DFT results

Crystal  Symmetry  Case  Functional  Remark  Result
V6IrAl  Pm-3, No. 200  -  PBEsol  -  resistivity at 300 K 68 μΩ cm
AgAu2TeSe3I  Cm  on the lattice of AgAu2TeSe3Br  LDA  doubtful: the gap is so narrow that the bands may be crossed or inverted  calculated smallest direct gap 0.396 eV
Ca4PCl5  C2/m, No. 12  uniaxially strained by -1% along [100]  HSE06  -  calculated band gap 2.8 eV
Sr3GeO5  P-43m, No. 215  under 20 GPa  r2SCAN  -  calculated smallest direct gap 3.173 eV
Ta4Pt3  P6/mmm, No. 191  -  TPSS  -  formation energy -0.5 eV/atom
marcasite iron ditelluride  -  under 1.5 GPa  PBEsol  -  bulk modulus 118 GPa
HfTeS4  C2/m, No. 12  -  OFR2  -  hole mass (harmonic mean over directions) 0.307 m_e
BeMg3SeTeS2  Cm, No. 8  uniaxially strained by -0.8% along [010]  r2SCAN  -  longest distance from Te to its first shell of neighbours 2.791 Å; mean transverse strain 0.249 %
ZrTiAu  I4mm, No. 107  -  r2SCAN  -  volume 19 Å³/atom
SrAgZnGa  R3m, No. 160  -  revTPSS  doubtful: it includes the strain energy of another functional's geometry  formation energy -0.2 eV/atom
Al3BNP3  Cm, No. 8  under 6 GPa  SOGGA  -  volume 15 Å³/atom
1T-palladium diselenide  -  under 15 GPa  r²SCAN-L  -  density of states within about 0.2 eV of the Fermi level 0.423 states/eV per atom; mean Fermi velocity 5.955 10⁵ m/s
D022 TaNi3  I4/mmm, No. 139  (100) in-plane biaxial strain of +2.4%  LDA  -  density of states within about 0.2 eV of the Fermi level 0.364 states/eV per atom; mean Fermi velocity 4.463 10⁵ m/s; energy relative to the unstrained cell 11.48 meV/atom; mean in-plane stress, positive in tension 6.587 GPa
Ti2NbCoIr2Al6  Amm2, No. 38  -  HSE06  -  calculated band gap 0.0 eV
Y2RuTe  R-3m, No. 166  -  r2SCAN  -  density 6.439 g/cm³; mean distance to the nearest neighbour 2.897 Å; lattice constant a 4.084 Å; lattice constant c 21.77 Å; mean distance from the Ru site to its 6 nearest neighbours 2.810 Å
CaAuZn2Ge  I4mm  -  PET-OMat-S (machine-learned potential)  -  lowest optical phonon at the zone centre (negative if imaginary) 70.66 cm⁻¹
Ba2SrAs2  P-3m1, No. 164  -  LDA  -  bulk modulus 37 GPa
LiCuGa2Se4  I-42m, No. 121  +1% strain along [100], no Poisson relaxation  DSH  -  calculated band gap 2.1 eV
MgLu2SiO6  I4/m, No. 87  -  HSE06+BSE  -  refractive index at 589 nm with excitons 2.084
Ga5Al3Sb4As4  Amm2, No. 38  uniaxially strained by -3% along [100]  HSE06  -  calculated band gap 0.7 eV
magnesium germanium nitride (MgGeN2)  P3m1, No. 156  -  PET-OMAD-S (machine-learned potential)  -  elastic constant C44 48.55 GPa; Poisson's ratio (Hill average) 0.294; longitudinal speed of sound in a polycrystal 7.176 km/s; transverse speed of sound in a polycrystal 3.876 km/s; elastic Debye temperature 562.8 K
ScY3Ga2N6  P3m1, No. 156  -  PBEsol  -  bulk modulus 125 GPa
AgCu5  P4/mmm, No. 123  -  WC  without LO-TO splitting  highest zone-center phonon 282 cm-1
magnesium selenide (MgSe)  P4_2/mnm, No. 136  under 3 GPa  LDA  -  volume 25 Å³/atom